DFT results

| Formula | Space group | System | Theory | Remark | Result |
|---|---|---|---|---|---|
| BiHfMg(100) surface | P4/nmm, no. 129 | 10.8 Å thick film | HISS+SOC | - | theoretical bandgap 0.00 eV |
| SZr | I4$_{1}$md, no. 109 | hafnium substituting for zirconium, 1 of 18 replaced | HSE06 | - | substitution energy E$_{sub}$ 0.38 eV |
| BaBiGePt$_{2}$(100) surface | P2$_{1}$/m, no. 11 | 14.3 Å thick film | r²SCAN | - | nearest-neighbor distance averaged over all atoms 2.689 Å; distance between the top and bottom atomic planes of the slab 12.53 Å; minimum distance between any two atoms 2.449 Å |
| GaNi$_{2}$S$_{3}$(010) surface | Cc, no. 9 | 16.2 Å thick film | HISS | - | E$_{vac}$ − E$_{F}$ 5.81 eV |
| V4SO7 | Imm2 | close pair | HSE03 | doubtful: it includes the strain energy of another functional's geometry | pairwise interaction energy ΔE$_{int}$ (positive = repulsive) 0.948 eV |
| MnSbTi | Pnma, no. 62 | - | MACE-MPA-0 (machine-learned potential) | - | atomic volume 17.4 Å3/atom |
| Cd2Hg3Zn3S8 | P-4 | Mg substituting for Zn (site 1 of 2), 1 in 6 | r2SCAN+D3(BJ)-ATM | - | theoretical largest energy gap near the Fermi level 1.201 eV; theoretical energy separation between the highest filled and lowest empty states 1.201 eV |
| Pt$_{2}$RbSe$_{3}$ | R-3m, no. 166 | phosphorus substituting for selenium, 1 of 12 replaced | HSE06 | doubtful: it includes the strain energy of another functional's geometry | substitution energy E$_{sub}$ 1.02 eV |
| Sr2FeReO6 | I4/m | (100) surface, 11.0 Å film | r²SCAN | doubtful: the gap is so narrow that the bands may be crossed or inverted | theoretical bandgap 0.03 eV |
| BInP$_{2}$ | R3m, no. 160 | - | PBEsol | - | average DOS within approximately ±0.4 eV of the Fermi level 0.146 states/eV per atom |
| Mo$_{3}$Nb(0001) surface | R-3m, no. 166 | 3.7 Å thick film | optB88-vdW | - | E$_{vac}$ − E$_{F}$ 4.11 eV |
| Cu2HgGeS2Se2 | Fmm2 | In substituting for Hg, 1 in 4 | r2SCAN+rVV10 | - | substitution energy E$_{sub}$ -0.20 eV |
| RuCo8S8 | I4/mmm | Te substituting for S (4-fold site), 1 in 16 | mBEEF | doubtful: it includes the strain energy of another functional's geometry | substitution energy E$_{sub}$ 1.16 eV |
| BrCl$_{5}$Rb$_{2}$Ru(100) surface | I4mm, no. 107 | 10.6 Å thick film | WC | - | theoretical bandgap 0.00 eV |
| GeNi$_{2}$PY | I4mm, no. 107 | neutral phosphorus interstitial, 25 atoms/cell | LDA | - | average DOS within approximately ±0.4 eV of the Fermi level 0.420 states/eV per atom |
| NbNi$_{2}$Si$_{4}$Ta$_{3}$ | Cm, no. 8 | - | PBEsol | - | theoretical bandgap 0.00 eV |